{"compound": "cubic Cu32Ga15PtSc16", "space_group": "Im-3m", "method": "DFT (r2SCAN)", "volume [Å³/atom]": 14.4}
{"compound": "orthorhombic Ba2O5Y2", "space_group": "Pbam", "method": "r2SCAN, without spin-orbit coupling, over all directions", "mean electron effective mass [m_e]": 0.93}